{"formula": "diamond cubic Si", "sg": "Fd-3m", "case": "Au on Si's site next to interstitial Fe, charge -1, spin 2, about Cs symmetry, nucleus: Si with 3 Si at 2.34 to 2.39 Å, 1 Au at 2.44 Å and 1 Fe at 2.63 Å, 2.63 Å from the atom with the most spin, mean of 2 alike", "xc": "r2SCAN on HSE06 geometries", "remark": "the ground state is unsure; the isotropic part lacks core polarization", "isotropic ²⁹Si hyperfine coupling a [MHz]": -19.9, "axial ²⁹Si hyperfine coupling b (A∥ = a + 2b) [MHz]": -4.67}
{"formula": "4H-SiC", "case": "complex formed by a substitutional As impurity at the Si site and a substitutional B impurity at the C site, 4H polytype, charge +1, spin 1/2, on the quasi-cubic site of C and the quasi-cubic site of Si, about C1 symmetry, nucleus: Si with 4 C at 1.88 to 1.90 Å, 4.75 Å from the atom with the most spin", "xc": "r2SCAN on HSE06 geometries", "remark": "probably depends on the cell's size; rough, as it's sensitive to the k-mesh; the isotropic part lacks core polarization", "isotropic ²⁹Si hyperfine coupling a [MHz]": 7.72, "axial ²⁹Si hyperfine coupling b (A∥ = a + 2b) [MHz]": -2.76}